DFT results

magnesium molybdenum oxide (Mg7Mo2O10) (C2) / r²SCAN+U / maximum local magnetic moment 1.67 Bohr magnetons / magnetic polarization J 0.00 T
chromium vanadium oxide (Cr2VO5) (Cm) / r²SCAN+U (remark: the magnetic order is undecided) / maximum local magnetic moment 2.37 Bohr magnetons / magnetic polarization J 0.13 T / energy of the lowest non-ferromagnetic order relative to the ferromagnetic state -9 meV per magnetic atom